Computed values

the reaction HiPr-amd* → iPr-amd* + H* on Al-terminated NiAl(100), HiPr-amd: N,N'-diisopropylacetamidine, iPr-amd: N,N'-diisopropylacetamidinate | harmonic transition-state theory on rev-vdW-DF2 (remark: this method missed its lab check on barriers) | log10 of the forward rate constant in s⁻¹ (200 °C): 5.2 | log10 of the forward rate constant in s⁻¹ (300 °C): 6.7 | log10 of the forward rate constant in s⁻¹ (400 °C): 7.8 | log10 of the backward rate constant in s⁻¹ (300 °C, per site at unit coverages): -0.3 | log10 of the reaction probability per collision from the gas (300 °C): 0.0
monoclinic ZrO2 (P21/c), Ge on Zr's site next to La on Zr's site, charge 0, spin 1/2, about C1 symmetry, nucleus: La with 7 O at 2.24 to 2.52 Å, part of the defect, 4.46 Å from the atom with the most spin | HSE (remark: a lower, rearranged state exists) | net spin on the atom (in its Voronoi cell): 0.009 electrons | net s spin on the atom (in its PAW sphere): 0.001 electrons | net p spin on the atom (in its PAW sphere): 0.006 electrons | net d spin on the atom (in its PAW sphere): 0.001 electrons | net f spin on the atom (in its PAW sphere): 0.001 electrons
wurtzite aluminium nitride (P6_3mc), Ga_{Al}-Zn_{Al} pair, charge 0, spin 1/2, about Cs symmetry, nucleus: Al with 4 N at 1.87 to 1.90 Å, 1.9 Å from the atom with the most spin, mean of 2 alike | HSE | quadrupole coupling eQVzz/h of ²⁷Al: 4.85 MHz | field-gradient asymmetry η: 0.47 | net spin on the atom (in its Voronoi cell): -0.002 electrons | net s spin on the atom (in its PAW sphere): -0.003 electrons | net p spin on the atom (in its PAW sphere): -0.004 electrons | net d spin on the atom (in its PAW sphere): 0.003 electrons
diffusion of Mn along the boundary of a Σ7 (321)[-111] symmetric tilt bicrystal of fcc Cu | GGA-PBEsol (remark: the same calculation in r2SCAN missed its lab check) | segregation energy from its most stable site in bulk Cu (negative if bound): -0.24 eV
4H-carborundum, Si_{C}-Ti_{Si} pair, minimum-energy configuration at every charge state | r²SCAN (remark: not checked against measurements) | transition level above valence band (+1/0): 0.39 eV | pressure coefficient of the transition level's height above the valence band (+1/0): 4 meV/GPa | pressure coefficient of the transition level's depth below the conduction band (+1/0): -2 meV/GPa
Pt (Fm-3m), (112) surface, unreconstructed, vicinal to (111) | RPBE on rescaled PBEsol geometries (remark: not checked against measurements) | surface energy: 1.4 J/m²; vs experiment: Pt (Fm-3m): mean surface energy = 2.28 J/m² (solid at melting point)
gaseous WCl5(OEt), name: pentachloro(ethoxo)tungsten | G0W0@ωB97X-D3(BJ)//ωB97X-D3(BJ) (remark: not checked against measurements) | binding energy of occupied level 1 (counted from the highest, with levels of like energy grouped): 10.8 eV | binding energy of occupied level 2 (counted from the highest, with levels of like energy grouped): 11.5 eV | binding energy of occupied level 3 (counted from the highest, with levels of like energy grouped): 11.7 eV | binding energy of occupied level 4 (counted from the highest, with levels of like energy grouped): 11.7 eV | binding energy of occupied level 5 (counted from the highest, with levels of like energy grouped): 11.9 eV | binding energy of occupied level 6 (counted from the highest, with levels of like energy grouped): 13.1 eV
Ti2N (P42/mnm), Rh on Ti's site, rich limits set by the pure elements or spontaneous vacancies, ignoring other compounds | r²SCAN (remark: not checked against measurements) | solution energy (Ti-rich, Rh from bulk Rh): 2.11 eV | solution energy (N-rich, Rh from bulk Rh): -0.10 eV